First-principles data

Within HSE, Sr3Mn2RuO9 (space group No. 164) is found to have a maximum absolute local magnetic moment on Mn (atomic-sphere integration) of 3.06 μ_B, a maximum absolute local magnetic moment on Ru (atomic-sphere integration) of 1.50 μ_B and a maximum absolute local magnetic moment on O (atomic-sphere integration) of 0.13 μ_B.